Simulation summary

DFT (PBEsol) gives ordered Ta0.5Nb0.5 (Pmm2) an electronic density of states near the Fermi level (within about 0.2 eV) of 1.418 states/eV per atom, an arithmetic mean of the Voigt and Reuss shear moduli of 55.20 GPa, a Young's modulus (Voigt–Reuss–Hill average) of 151.3 GPa, an isotropic Poisson ratio (VRH) of 0.371, a polycrystalline longitudinal sound velocity of 4.560 km/s and a shear sound speed (polycrystalline) of 2.067 km/s.